Compound	System	Functional	Remark	Shortest Si–Ru bond length between adsorbate and surface [Å]	Shortest H–Ru bond length between adsorbate and surface [Å]	Adsorbate C–H bond length [Å]	Adsorbate C–Si bond length [Å]	Maximum Si–H bond distance in the adsorbate [Å]
SiH3CH3 adsorbed on the Ru/Si-terminated (110) facet of RuSi with CsCl-type structure at an Cl precoverage of 7.2 per nm²	0.97 nm² cell	rev-vdW-DF2	the layer rearranges into a higher form than its reference, and a lower one may exist	2.52	1.67	1.10	1.87	1.71